Relaxed structures from a DFT study of a Ga vacancy near the interface of Al2O3 on In0.5Ga0.5As(110)

They can include metastable forms and reference structures, such as a clean host or a free molecule. Learned potentials proposed many of the starting structures, and made any amorphous part.

A periodic cell (Al60As54Ga29H4In24O90, charge -1), relaxed in r2SCAN:
261
Lattice="11.849 0 0 0 12.4576 0 0.4713 -0.3127 30.4117" pbc="T T T"
As 1.572 4.061 0.175
As 1.56 8.175 0.221
As 7.351 8.236 0.161
As 7.814 4.112 0.405
As 1.547 12.345 0.353
Ga 3.019 6.125 0.507
Ga 9.077 1.874 0.611
Ga 8.893 6.429 0.638
Ga 8.925 10.026 0.693
As 7.71 12.262 0.781
Ga 2.653 2.009 0.89
Ga 2.663 10.232 0.883
H 8.486 12.277 2.081
In 0.159 4.076 2.39
In 6.024 8.154 2.449
In 6.066 4.105 2.462
In 0.213 8.168 2.475
In 0.101 12.295 2.541
As 10.423 1.976 2.648
As 4.389 2.06 2.616
As 4.382 6.11 2.588
As 10.377 6.15 2.579
As 4.357 10.191 2.645
As 10.376 10.186 2.664
In 5.788 12.344 2.668
As 7.573 4.039 4.622
As 1.625 4.057 4.605
Ga 8.951 6.12 4.647
As 7.545 8.171 4.609
Ga 2.997 1.992 4.706
Ga 8.918 1.954 4.66
Ga 3.064 6.094 4.679
As 1.668 8.155 4.663
Ga 3.005 10.24 4.735
Ga 8.909 10.242 4.677
As 1.66 12.333 4.662
As 7.52 12.333 4.665
As 10.262 1.946 6.744
In 5.974 4.024 6.733
In 11.867 4.026 6.69
As 10.265 6.098 6.741
In 5.97 8.16 6.728
In 11.867 8.172 6.715
As 10.266 10.255 6.745
In 11.871 12.332 6.717
As 4.349 1.96 6.778
As 4.363 6.089 6.769
As 4.368 10.24 6.784
In 5.947 12.335 6.769
Ga 8.893 1.942 8.841
Ga 2.933 1.966 8.837
As 1.568 4.032 8.809
Ga 2.956 6.102 8.818
Ga 8.909 6.086 8.838
As 1.57 8.167 8.828
As 7.543 8.16 8.83
Ga 2.958 10.226 8.834
Ga 8.899 10.245 8.831
As 1.602 12.319 8.803
As 7.529 12.321 8.841
As 7.523 4.017 8.852
As 10.234 1.924 10.925
As 4.286 1.956 10.908
In 5.895 4.021 10.944
In 11.842 3.992 10.93
As 4.294 6.11 10.887
As 10.236 6.073 10.93
In 5.947 8.148 10.933
As 4.322 10.2 10.886
As 10.222 10.239 10.919
In 5.848 12.331 10.868
In 11.845 12.306 10.88
In 11.844 8.161 10.951
Ga 2.911 6.098 12.949
Ga 8.728 10.342 12.915
As 1.702 12.247 12.889
As 7.367 -0.065 12.961
Ga 8.838 1.934 13.007
As 1.632 3.98 12.987
Ga 8.801 6.077 12.98
Ga 2.999 10.123 12.99
Ga 3.013 1.899 13.055
As 7.435 3.996 13.068
As 1.448 8.173 13.122
As 7.464 8.168 13.062
In 11.777 -0.127 14.751
As 10.359 2.004 14.991
As 4.254 5.997 14.997
As 10.154 6.049 15.029
As 4.391 10.142 15.049
In 11.9 4.093 15.065
As 9.877 10.554 15.071
As 4.348 1.771 15.211
In 11.398 8.339 15.161
In 5.882 3.898 15.253
In 5.933 8.006 15.266
In 6.173 12.167 15.34
Ga 2.499 6.341 16.686
Ga 2.681 9.907 16.793
As 8.338 11.536 16.86
As 1.498 12.167 16.952
Ga 2.689 1.985 17.054
As 7.875 3.473 17.051
Ga 8.781 5.789 17.098
As 1.014 8.17 17.213
Ga 9.586 1.429 17.335
As 1.38 4.166 17.342
As 7.49 7.795 17.312
H 3.476 9.588 18.198
O 3.526 6.702 18.265
O 10.651 9.941 18.283
O 10.681 2.713 18.446
H 7.204 3.589 18.412
Al 11.473 11.4 18.547
O 9.895 5.5 18.845
O 10.551 0.369 18.917
O 3.415 1.522 18.851
Al 11.197 4.321 19.012
O 5.052 4.168 19.068
Al 2.218 0.156 19.324
Al 3.887 5.417 19.387
Al 3.944 8.036 19.385
O 5.316 9.164 19.516
O 5.963 11.972 19.499
Al 7.162 8.609 19.616
Al 9.922 9.308 19.698
O 8.043 10.124 19.779
O 0.91 11.255 19.759
Al 11.188 1.733 19.904
Al 4.119 2.771 19.92
O 8.917 7.869 19.884
O 1.152 1.401 20.218
O 2.882 4.167 20.183
Al 9.047 6.209 20.23
Al 4.984 10.766 20.188
O 3.289 11.347 20.233
Al 6.333 4.13 20.318
O 2.399 8.442 20.333
O 6.039 2.404 20.394
O 0.819 5.794 20.444
O 4.623 6.68 20.407
O 7.415 5.519 20.517
Al 1.988 10.162 20.549
Al 6.379 0.723 20.592
O 10.99 3.606 20.695
O 11.402 8.566 20.764
Al 0.919 7.464 20.902
O 10.181 10.719 20.929
Al 8.512 11.202 21.016
O 8.096 0.504 21.056
Al 1.761 4.698 21.439
O 6.817 8.062 21.395
Al 6.002 6.46 21.524
O 10.683 1.17 21.615
O 3.647 2.177 21.592
Al 1.951 1.858 21.713
O 5.482 4.609 21.818
O 9.902 6.009 21.833
O 5.398 0.468 22.003
Al 11.307 9.962 22.025
O 5.148 10.309 21.973
Al 9.033 1.442 22.192
Al 10.271 4.27 22.17
O 1.301 10.039 22.174
O 1.247 3.268 22.45
Al 6.582 9.376 22.541
O 8.81 3.181 22.571
O 7.879 10.607 22.562
O 2.715 5.49 22.699
O 0.678 7.151 22.743
O 1.526 0.558 22.871
Al 4.939 2.016 22.905
Al 11.583 0.446 22.95
Al 10.728 7.228 22.956
O 5.276 6.661 23.121
Al 4.832 11.665 23.12
Al 4.421 5.086 23.266
O 10.527 8.937 23.263
O 11.166 11.309 23.368
O 9.029 0.537 23.727
O 11.216 4.436 23.651
Al 2.037 9.7 23.725
O 2.977 8.232 23.838
O 6.519 1.989 23.875
Al 2.053 6.664 23.901
O 4.373 3.466 23.974
O 4.17 0.784 24.072
Al 7.663 3.317 24.077
O 3.288 10.94 24.089
O 11.351 1.64 24.241
Al 0.598 3.09 24.197
O 6.189 8.804 24.158
Al 7.972 11.551 24.167
O 6.228 11.688 24.177
Al 2.432 0.62 24.414
Al 4.618 7.701 24.366
O 6.997 4.77 24.633
O 10.195 6.734 24.577
Al 10.785 10.107 24.639
O 2.152 2.299 24.892
O 3.698 6.071 24.886
O 0.785 9.736 24.943
O 8.941 10.349 25.021
Al 9.792 1.427 25.104
Al 5.935 0.654 25.249
Al 11.303 5.38 25.204
O 8.92 2.952 25.302
O 0.991 6.422 25.382
Al 3.767 2.867 25.509
O 12.158 3.874 25.788
O 7.642 0.334 25.897
Al 6.623 8.557 25.868
Al 3.381 11.054 25.916
O 2.151 -0.128 25.988
O 7.592 7.051 26.026
Al 9.346 7.059 26.109
O 4.896 8.207 26.107
O 5.003 1.824 26.317
Al 6.919 5.352 26.253
O 4.957 11.525 26.332
O 10.848 10.318 26.435
Al 3.863 5.659 26.613
O 3.055 4.041 26.691
O 10.274 5.675 26.722
O 10.193 1.426 26.797
O 2.599 9.754 26.817
Al 0.734 9.956 26.781
Al 9.041 10.108 26.814
O 7.182 9.844 26.936
Al 9.044 3.07 27.097
O 5.45 5.465 27.069
Al 1.253 6.829 27.127
Al 1.381 3.7 27.182
O 9.506 8.37 27.281
O 7.808 4.338 27.439
O 2.97 6.996 27.425
Al 3.813 8.595 27.488
Al 7.922 0.329 27.646
O 12.226 8.285 27.593
Al 1.824 0.369 27.742
Al 5.794 10.76 27.699
O 1 2.012 27.76
O 0.804 5.276 27.925
O 0.58 11.508 27.935
O 9.117 11.504 27.967
Al 4.979 1.237 28.076
Al 11.145 1.873 28.204
O 8.079 1.99 28.155
O 6.308 -0.095 28.315
O 3.411 0.593 28.317
O 10.447 3.516 28.266
Al 10.911 5.22 28.314
O 4.793 9.593 28.487
Al 10.727 8.255 28.612
Al 10.782 11.496 28.739
Al 7.007 3.332 28.782
O 5.478 2.616 28.969
O 10.546 6.599 29.336
O 10.732 0.73 29.463
O 10.613 9.828 29.469
H 4.549 5.821 29.761

A periodic cell (Al60As54Ga29H4In24O90, charge -1), relaxed in r2SCAN:
261
Lattice="11.849 0 0 0 12.4576 0 0.4713 -0.3127 30.4117" pbc="T T T"
As 1.653 4.125 0.145
As 1.627 8.239 0.194
As 7.367 8.267 0.187
As 1.63 12.431 0.314
As 7.815 4.146 0.42
Ga 3.093 6.195 0.491
Ga 9.074 1.903 0.643
Ga 8.904 6.455 0.656
Ga 8.95 10.032 0.722
Ga 2.732 10.301 0.842
As 7.729 12.283 0.8
Ga 2.756 2.091 0.868
H 8.535 12.296 2.083
In 0.226 4.135 2.362
In 6.12 4.176 2.501
In 0.279 8.227 2.453
In 6.068 8.22 2.484
In 0.173 12.366 2.509
As 10.484 2.037 2.634
As 4.454 2.127 2.626
As 4.434 6.176 2.586
As 10.437 6.207 2.564
As 10.447 10.25 2.649
As 4.408 10.265 2.628
In 5.848 12.409 2.712
As 1.726 -0.046 4.644
As 1.687 4.134 4.587
As 7.665 4.12 4.627
As 1.734 8.233 4.644
As 7.63 8.254 4.613
As 7.604 -0.044 4.689
Ga 9.005 2.032 4.671
Ga 3.062 2.07 4.706
Ga 3.125 6.17 4.672
Ga 9.04 6.202 4.655
Ga 3.071 10.32 4.72
Ga 8.997 10.325 4.675
In 0.118 -0.033 6.725
In 0.108 4.117 6.693
In 6.069 4.117 6.732
As 4.454 6.179 6.742
As 10.36 6.194 6.748
In 0.11 8.27 6.714
In 6.056 8.254 6.734
As 10.355 10.352 6.734
In 6.039 -0.025 6.807
As 10.356 2.035 6.752
As 4.439 2.055 6.764
As 4.46 10.338 6.755
As 1.711 -0.029 8.806
Ga 3.058 2.063 8.838
As 1.683 4.13 8.796
As 7.64 4.124 8.834
Ga 3.064 6.205 8.793
As 1.693 8.279 8.805
As 7.633 8.272 8.834
Ga 3.078 10.344 8.815
Ga 8.989 10.359 8.815
As 7.623 -0.021 8.883
Ga 9.001 2.045 8.861
Ga 9.006 6.208 8.852
As 4.414 6.213 10.848
In 11.963 -0.038 10.897
As 10.35 2.046 10.946
As 4.411 2.064 10.916
In 6.025 4.137 10.919
In 11.929 4.129 10.893
As 10.357 6.221 10.938
In 11.962 8.317 10.92
As 4.474 10.341 10.851
As 10.331 10.367 10.868
In 6.019 0 10.986
In 6.057 8.257 10.958
As 1.753 -0.08 12.949
Ga 2.995 6.261 12.871
Ga 3.174 10.333 12.945
Ga 3.025 2.052 12.992
Ga 8.956 2.064 13.045
As 1.694 4.147 12.951
As 7.585 4.148 13.032
Ga 8.972 6.21 13.036
As 1.644 8.342 13.036
Ga 9.036 10.383 12.993
As 7.613 0.009 13.063
As 7.636 8.287 13.056
In 11.796 12.227 14.839
As 4.321 6.329 14.899
As 10.499 2.029 15.031
In 5.818 4.213 15.022
As 4.682 10.457 14.954
As 4.338 2.087 15.103
In 12.011 4.143 15.072
As 10.393 6.211 15.101
In 11.761 8.54 15.122
In 6.131 8.264 15.248
As 9.99 10.417 15.189
In 6.219 0.206 15.316
Ga 2.618 6.511 16.663
Ga 3.074 10.41 16.766
As 1.576 -0.051 16.919
As 7.583 3.685 16.94
Ga 2.749 2.07 17.016
Ga 8.991 5.894 17.101
As 1.457 8.566 17.183
As 1.502 4.311 17.322
Ga 9.895 1.581 17.409
As 6.884 7.038 17.461
As 7.472 1.277 17.555
H 4.039 10.617 18.015
H 6.746 4.149 18.091
O 3.518 6.608 18.346
O 10.57 9.856 18.251
O 10.906 2.801 18.494
O 10.548 0.443 18.919
O 3.417 1.438 18.889
O 9.949 5.44 18.868
Al 11.397 4.435 19.13
Al 11.053 11.256 19.079
O 4.964 4.025 19.172
Al 2.133 0.118 19.282
Al 3.774 5.256 19.403
Al 7.08 8.365 19.527
O 5.153 9.006 19.527
O 8.054 9.838 19.488
Al 3.868 7.82 19.57
Al 9.778 9.075 19.556
O 0.819 11.211 19.761
O 8.819 7.646 19.868
O 6.295 11.551 19.938
Al 11.224 1.784 19.975
Al 4.019 2.655 20.004
O 2.76 4.047 20.247
Al 4.876 10.601 20.239
O 1.137 1.35 20.273
Al 8.996 6.01 20.253
O 3.217 11.274 20.257
Al 6.241 3.999 20.413
O 0.701 5.678 20.409
O 2.316 8.348 20.373
O 5.937 2.299 20.524
O 4.5 6.468 20.528
Al 1.899 10.095 20.53
O 7.367 5.34 20.558
Al 6.355 0.648 20.665
O 11.292 8.493 20.679
O 10.051 10.722 20.69
Al 8.139 11.111 20.656
O 10.999 3.571 20.767
Al 0.804 7.381 20.89
O 8.082 0.457 21.034
O 6.709 7.912 21.333
Al 1.648 4.584 21.504
O 10.677 1.13 21.644
Al 5.936 6.306 21.581
O 3.56 2.095 21.676
Al 1.875 1.754 21.805
O 5.443 4.496 21.922
O 9.833 5.894 21.868
Al 11.148 9.916 21.909
O 5.303 0.364 22.021
O 5 10.162 22.034
O 1.175 9.948 22.138
Al 9.01 1.35 22.181
Al 10.216 4.166 22.24
O 7.769 10.429 22.308
O 1.159 3.163 22.544
Al 6.456 9.214 22.479
O 8.759 3.089 22.579
O 2.624 5.41 22.717
O 0.581 7.046 22.708
Al 4.873 1.933 22.941
Al 11.48 0.381 23.031
O 1.427 0.459 22.953
Al 10.636 7.136 22.966
O 5.207 6.582 23.16
O 10.417 8.858 23.159
Al 4.791 11.571 23.174
Al 4.332 5.007 23.325
O 11.017 11.211 23.255
O 8.93 0.399 23.676
O 11.134 4.346 23.723
Al 1.965 9.643 23.681
O 2.894 8.162 23.813
O 6.474 1.931 23.872
Al 1.969 6.599 23.904
Al 7.972 11.324 23.861
O 4.298 3.385 24.023
O 4.126 0.694 24.109
Al 7.615 3.268 24.081
O 6.145 8.73 24.134
O 3.225 10.863 24.1
O 6.282 11.642 24.155
O 11.181 1.517 24.343
Al 0.474 2.952 24.3
Al 4.533 7.639 24.377
Al 2.385 0.525 24.46
O 6.957 4.729 24.627
O 10.148 6.694 24.602
Al 10.724 10.012 24.559
O 3.61 6.009 24.899
O 0.706 9.666 24.888
O 8.864 10.243 24.919
O 2.081 2.193 24.955
Al 6.019 0.626 25.238
Al 9.496 1.234 25.205
Al 11.249 5.314 25.247
O 8.837 2.888 25.323
O 0.921 6.375 25.386
Al 3.711 2.765 25.553
Al 6.573 8.506 25.849
O 12.108 3.815 25.853
Al 3.349 10.984 25.934
O 2.086 -0.234 26.019
O 7.732 0.459 25.951
O 7.542 7.004 26.034
Al 9.294 7.021 26.129
O 4.84 8.17 26.094
O 5.025 1.768 26.311
Al 6.873 5.299 26.253
O 10.78 10.308 26.338
O 4.95 11.443 26.283
Al 3.799 5.589 26.625
O 3.012 3.965 26.724
O 10.212 5.634 26.746
Al 0.665 9.931 26.738
O 2.536 9.682 26.799
Al 8.993 10.089 26.751
O 10.103 1.392 26.855
O 7.15 9.804 26.895
Al 9.003 3.027 27.125
O 5.396 5.425 27.052
Al 1.199 6.803 27.129
Al 1.341 3.651 27.247
O 9.465 8.359 27.264
O 2.92 6.943 27.423
O 7.754 4.293 27.453
Al 3.759 8.546 27.493
O 12.162 8.263 27.567
Al 7.933 0.326 27.712
Al 5.774 10.715 27.67
Al 1.78 0.299 27.785
O 0.961 1.952 27.803
O 0.757 5.257 27.94
O 0.513 11.441 27.936
O 9.089 11.449 27.959
Al 4.974 1.196 28.062
O 3.406 0.539 28.243
Al 11.099 1.832 28.222
O 6.295 -0.14 28.282
O 8.061 1.977 28.259
O 10.419 3.486 28.293
Al 10.868 5.191 28.336
O 4.757 9.561 28.461
Al 10.675 8.24 28.604
Al 6.969 3.312 28.826
Al 10.737 11.464 28.767
O 5.446 2.566 28.992
O 10.519 6.591 29.337
O 10.709 0.69 29.487
O 10.595 9.798 29.479
H 4.633 5.889 29.753

A periodic cell (Al60As54Ga29H4In24O90, charge -1), relaxed in r2SCAN:
261
Lattice="11.849 0 0 0 12.4576 0 0.4713 -0.3127 30.4117" pbc="T T T"
As 1.639 4.126 0.151
As 1.611 8.229 0.195
As 7.363 8.254 0.178
As 1.616 12.431 0.31
As 7.808 4.13 0.409
Ga 3.081 6.191 0.496
Ga 9.074 1.89 0.623
Ga 8.899 6.437 0.644
Ga 8.946 10.019 0.715
Ga 2.717 10.296 0.82
As 7.729 12.272 0.782
Ga 2.745 2.092 0.859
H 8.53 12.287 2.068
In 0.221 4.135 2.365
In 6.111 4.173 2.488
In 0.267 8.222 2.453
In 6.059 8.218 2.468
In 0.164 12.364 2.5
As 10.477 2.037 2.619
As 4.447 2.126 2.616
As 4.427 6.176 2.59
As 10.426 6.202 2.56
As 10.44 10.247 2.645
As 4.398 10.263 2.603
In 5.838 12.406 2.674
As 1.721 -0.039 4.629
As 7.597 -0.037 4.647
Ga 8.993 2.041 4.643
As 1.685 4.14 4.588
As 7.649 4.127 4.622
Ga 9.026 6.205 4.641
As 1.726 8.236 4.643
As 7.623 8.26 4.596
Ga 3.059 2.076 4.696
Ga 3.121 6.177 4.677
Ga 3.062 10.323 4.692
Ga 8.988 10.331 4.664
In 0.107 -0.015 6.699
In 6.03 -0.016 6.748
As 10.345 2.054 6.722
In 6.057 4.131 6.732
In 11.948 4.134 6.683
As 10.346 6.203 6.735
In 6.055 8.265 6.714
In 11.947 8.275 6.709
As 4.452 10.345 6.723
As 10.354 10.362 6.723
As 4.433 2.066 6.757
As 4.447 6.197 6.755
As 1.706 -0.007 8.773
As 7.63 -0.008 8.805
Ga 3.039 2.096 8.824
Ga 8.991 2.073 8.82
As 7.618 4.146 8.845
As 1.676 4.162 8.786
Ga 3.057 6.232 8.809
Ga 9.006 6.212 8.841
As 1.67 8.295 8.81
As 7.641 8.286 8.809
Ga 3.057 10.355 8.767
Ga 8.998 10.373 8.805
In 5.947 0.026 10.822
As 4.426 10.349 10.801
In 11.964 0.005 10.859
As 4.394 2.112 10.902
As 10.364 2.085 10.885
In 11.98 4.143 10.919
In 6.011 4.179 10.948
As 10.366 6.217 10.925
As 4.394 6.256 10.886
In 6.045 8.292 10.905
As 10.355 10.384 10.87
In 11.968 8.303 10.952
As 1.782 -0.038 12.886
As 7.534 0.114 12.859
Ga 3.09 10.303 12.877
Ga 8.874 10.51 12.854
Ga 8.981 2.113 12.962
As 1.755 4.143 12.989
As 7.6 4.188 13.048
Ga 3.033 6.266 12.966
Ga 8.985 6.258 13.009
As 7.628 8.332 12.999
Ga 3.132 2.05 13.059
As 1.566 8.341 13.132
In 11.885 0.04 14.799
As 4.574 10.389 14.823
As 10.446 2.176 14.976
As 4.4 6.184 15.013
As 9.981 10.716 15.019
In 12.025 4.233 15.073
As 10.347 6.274 15.105
In 6.04 8.244 15.117
In 6.291 -0.061 15.176
As 4.489 1.97 15.198
In 6.022 4.064 15.19
In 11.638 8.594 15.303
Ga 2.614 6.485 16.707
Ga 3.057 10.412 16.711
As 8.401 11.747 16.716
As 1.586 -0.051 16.888
Ga 2.795 2.027 17.064
As 7.951 3.524 17.056
Ga 8.95 5.773 17.102
As 1.471 8.574 17.228
Ga 9.753 1.53 17.342
As 1.501 4.293 17.329
As 7.375 7.677 17.34
H 4.063 10.529 17.908
O 10.406 9.956 18.161
O 10.893 2.776 18.446
H 7.231 3.743 18.384
O 3.577 6.606 18.351
Al 8.999 9.111 18.532
O 3.35 1.432 18.897
O 9.954 5.529 18.881
O 10.412 0.444 18.968
O 5.029 4.004 19.123
Al 11.331 4.41 19.125
Al 10.894 11.224 19.192
Al 2.042 0.027 19.301
Al 3.85 5.233 19.387
Al 3.902 7.783 19.623
O 5.13 9.013 19.566
O 7.785 10.032 19.601
O 5.782 11.843 19.566
Al 6.904 8.459 19.707
O 0.716 11.198 19.662
O 8.763 7.835 19.819
Al 11.164 1.77 19.952
Al 4.066 2.623 19.979
O 2.826 4.049 20.231
Al 8.991 6.188 20.226
Al 4.726 10.658 20.164
O 3.026 11.125 20.181
O 1.083 1.319 20.273
O 6.001 2.266 20.447
Al 6.304 3.985 20.384
O 0.71 5.634 20.424
Al 1.632 9.902 20.446
O 4.62 6.425 20.5
O 2.428 8.24 20.472
Al 6.274 0.573 20.64
O 7.385 5.402 20.554
O 11.791 8.725 20.64
O 10.908 3.562 20.735
O 10.14 10.84 20.819
Al 0.908 7.319 20.936
Al 8.41 11.022 20.885
O 8.002 0.335 21.037
O 6.695 7.922 21.433
Al 1.694 4.564 21.483
O 10.615 1.144 21.648
Al 5.992 6.264 21.626
O 3.568 2.086 21.659
Al 1.872 1.741 21.773
O 9.823 5.958 21.84
O 5.501 4.446 21.927
Al 11.231 9.912 21.906
O 5.028 10.225 21.981
O 5.313 0.376 22.068
Al 8.936 1.324 22.153
Al 10.151 4.188 22.198
O 1.241 10.103 22.192
O 7.799 10.402 22.432
O 1.155 3.164 22.508
Al 6.425 9.262 22.535
O 8.697 3.079 22.553
O 2.653 5.404 22.701
O 0.583 6.988 22.734
Al 11.456 0.372 23.005
O 1.408 0.487 22.955
Al 4.859 1.924 22.961
Al 10.649 7.12 22.994
O 10.458 8.843 23.118
O 5.219 6.543 23.184
Al 4.766 11.569 23.177
Al 4.346 4.98 23.319
O 11.015 11.214 23.316
O 8.9 0.401 23.674
O 11.084 4.35 23.688
Al 1.991 9.649 23.681
O 2.893 8.14 23.819
O 6.448 1.913 23.91
Al 1.977 6.574 23.914
O 4.286 3.372 24.028
Al 7.951 11.342 23.979
O 4.091 0.697 24.129
Al 7.588 3.248 24.078
O 3.272 10.828 24.129
O 6.089 8.73 24.165
O 6.24 11.612 24.18
O 11.171 1.522 24.321
Al 0.449 2.957 24.254
Al 4.522 7.614 24.391
Al 2.348 0.546 24.465
O 6.951 4.718 24.63
O 10.131 6.7 24.617
Al 10.737 9.986 24.563
O 3.596 5.988 24.908
O 0.723 9.635 24.9
O 2.056 2.212 24.96
O 8.865 10.2 24.953
Al 9.523 1.241 25.174
Al 11.221 5.302 25.232
Al 5.978 0.598 25.261
O 8.819 2.869 25.316
O 0.909 6.346 25.387
Al 3.7 2.754 25.559
O 12.07 3.801 25.819
O 7.71 0.386 25.937
Al 6.55 8.491 25.872
Al 3.35 10.983 25.942
O 2.081 -0.236 26.017
O 7.523 6.99 26.044
Al 9.275 7.006 26.147
O 4.826 8.129 26.124
O 5.008 1.76 26.333
Al 6.859 5.282 26.257
O 4.942 11.456 26.324
O 10.784 10.26 26.354
Al 3.789 5.576 26.634
O 2.996 3.954 26.725
O 10.192 5.611 26.744
Al 0.67 9.902 26.739
O 10.09 1.368 26.839
O 2.539 9.682 26.821
Al 8.996 10.054 26.772
O 7.138 9.785 26.917
Al 8.986 3.008 27.113
O 5.384 5.387 27.062
Al 1.188 6.771 27.126
Al 1.317 3.627 27.197
O 9.452 8.329 27.295
O 2.904 6.924 27.437
O 7.743 4.276 27.453
Al 3.746 8.53 27.509
O 12.163 8.233 27.576
Al 7.926 0.295 27.7
Al 5.766 10.7 27.697
Al 1.771 0.288 27.779
O 0.947 1.941 27.787
O 0.742 5.219 27.926
O 0.511 11.428 27.935
O 9.089 11.426 27.964
Al 4.963 1.176 28.078
Al 11.087 1.812 28.205
O 8.04 1.953 28.235
O 6.294 -0.157 28.308
O 3.389 0.531 28.261
O 10.401 3.46 28.284
Al 10.855 5.163 28.328
O 4.746 9.543 28.482
Al 10.681 8.216 28.614
Al 6.957 3.289 28.818
Al 10.739 11.444 28.763
O 5.436 2.542 29.014
O 10.518 6.561 29.341
O 10.703 0.676 29.478
O 10.6 9.779 29.485
H 4.629 5.889 29.766
